Computed values

Within PBEsol, a neutral vacant manganese site in rhombohedral MnB2GeO6 (R-3, #148) (relative to the pure elements, supercell of 40 atoms) is found to have a formation energy of 3.06 eV.
A neutral carbon interstitial in hexagonal HfZrCS (P-6m2, #187) (relative to the pure elements, supercell of 32 atoms) was studied in MS-PBEl (remark: doubtful: it includes the strain energy of another functional's geometry), where its formation energy equals 3.14 eV.
Within r2SCAN, a cubic intermetallic Ti2RuRh(110) slab (Fm-3m, #225) (film thickness 6.5 Å) (remark: doubtful) is found to have a density of states within about 0.2 eV of the Fermi level of 0.676 states/eV per atom.
Within r2SCAN, a nickel substitutional on copper in cubic intermetallic CoCuAl (F-43m, #216) (1 of 16 replaced) is found to have a lattice constant a of 5.579 Å, a mean distance from the doped site to its 8 nearest neighbours of 2.393 Å and a change in volume per atom of 5.524 %.
an orthorhombic intermetallic SrPtCuAl5(010) slab (Imm2, #44) (film thickness 18.2 Å) was studied in HSE06, where its calculated band gap equals 0.00 eV.
A (11-20) slab of rhombohedral nickel silver fluoride (NiAgF2) (R-3m, #166) (film thickness 7.3 Å) was studied in r2SCAN, where its largest spin moment on one atom equals 1.742 μB.
Within HSE06, a (101) film of Mg3RhAg2 (about 9 Å thick (on the ordered crystal's own axes), with Zn for the outermost Ag) (remark: doubtful) is found to have a density of states within about 0.2 eV of the Fermi level of 0.269 states/eV per atom.
Within r2SCAN, a neutral vacant oxygen site (site 1 of 2) in tetragonal barium strontium tungsten oxide (BaSrW2O8) (I-4m2, #119) (cell size N_atoms = 36) is found to have a calculated gap between filled and empty levels of 2.459 eV.
Within optB88-vdW, a cobalt substitutional on hafnium in OII-HfO2 (with 25% cobalt) is found to have a net spin moment of the cell of 1 μB and a largest spin moment on one atom of 0.780 μB.
Within DD-RSH-CAM, a nitrogen substitutional on oxygen in cubic beryllium oxide (BeO) (F-43m, #216) (1 of 27 replaced) is found to have a calculated widest gap near the Fermi level of 5.779 eV, a calculated gap between filled and empty levels of 3.561 eV, a net spin moment of the cell of 1 μB and a largest spin moment on one atom of 0.559 μB. Measurements on undoped BeO (P63mc) find a band gap of 10.6 eV.
Within r2SCAN, a monoclinic Ga3Al2NP4(010) slab (Cm, #8) (film thickness 5.6 Å) is found to have an electron affinity of 4.72 eV.
TaVMoC2 (R3m) was studied in PBEsol, where its density of states within about 0.2 eV of the Fermi level equals 0.623 states/eV per atom, its shear modulus (Hill average) equals 146.3 GPa, its Young's modulus (Hill average) equals 374.9 GPa, its elastic constant C11 equals 486.7 GPa, its elastic constant C12 equals 132.7 GPa and its elastic constant C13 equals 218.2 GPa.
tetragonal potassium rubidium lithium telluride (KRbLi2Te2) (P4mm, #99) was studied in HSE06, where its elastic Debye temperature equals 191.8 K.
Within HSE06, a (11-20) slab of hexagonal strontium nickel copper phosphide (Sr2NiCuP2) (P-6m2, #187) (film thickness 4.0 Å) (remark: doubtful) is found to have a calculated smallest direct gap of 0.721 eV.
Within PBEsol, a (10-10) slab of trigonal magnesium yttrium sulfide (MgY2S3) (P-3m1, #164) (film thickness 9.8 Å) is found to have a work function of 3.68 eV.
Within DD-r²SCANH, a sulfur substitutional on chlorine in rhombohedral rubidium niobium chloride (RbNbCl6) (R-3m, #166) (1 of 24 replaced) is found to have a calculated gap between filled and empty levels of 2.865 eV, a net spin moment of the cell of 1 μB and a largest spin moment on one atom of 0.628 μB.